1. Er2InTe in Cmcm: r²SCAN average volume per atom 27.6 Å3/atom